Computed values

At the r²SCAN level, Li₂Zn₃O₄ (space group P-4m2, no. 115) shows a ΔEf of -1.71 eV atom⁻¹.
At the r2SCAN+rVV10 level, Ba₄As₂O(110) on a CaAgAs(10-10) substrate shows a work of separation of 1.02 J/m^2, a shortest interatomic distance across the interface of 2.24 Å and an interface dipole potential of -1.14 eV.
At the r²SCAN level, DyNiAl2 (space group Cmcm) shows a volume of 17.6 Å³/atom.
At the r2SCAN+rVV10 level, Pbcn AlTaO4(010) on C2/c BiO2(001) shows a work of separation of 1.43 J/m^2, a shortest interatomic distance across the interface of 1.83 Å and an interface dipole potential of 0.00938 eV.